Computed values

Zr5TiSn2 (space group I4/mmm) was studied in r2SCAN, where its length of lattice vector a equals 6.232 Å, its cell parameter along the c axis equals 8.902 Å, its calculated density equals 7.123 g/cc, its ⟨dNN⟩ equals 3.116 Å, its shortest Zr–X distance (X in the first shell) equals 3.116 Å and its distance from zirconium to the furthest atom in its first coordination sphere equals 3.132 Å.
ScY2Ga2N5 (space group R3m) was studied in r2SCAN+D3(BJ), where its atomic volume equals 15 Å³/atom.
Within WC, BaVF6 (space group R-3m) is found to have a maximum local spin moment of 0.922 μB.
Zn8SeTe7 (space group P3m1) ((10-10) in-plane biaxial strain of -3%) was studied in PBEsol, where its lowest optical-branch frequency at the BZ center (negative for an imaginary mode) equals 18.97 cm-1.
Au3NbTe4 (space group P-43m) was studied in HSE06, where its calculated smallest valence-to-conduction band gap at the same k-point equals 1.705 eV.
Sn3Si4C3 (space group R3m) ((0001) in-plane biaxial strain of +1%) was studied in r2SCAN, where its calculated band gap equals 0.0 eV.
Al5N2P2Sb (space group R3m) (uniaxial strain ε = +1.5% along [11-20]) was studied in PET-OMat-S (machine-learned potential), where its lowest optical-branch frequency at the BZ center (negative for an imaginary mode) equals 54.32 cm-1.
Within r2SCAN, K4Na2AsSb (space group P-6m2) is found to have an electron band mass of 0.15 m₀.